compound & symmetry & functional & magnetic moment [Bohr magnetons per atom] \\
\hline
orthorhombic Ba₂Nb₂TeO₁₀ & Pbca & r2SCAN meta-GGA & 0.0 \\
hexagonal Ti₄V₂Au₅C₅ & P6₃/mmc & r2SCAN meta-GGA & 0.0 \\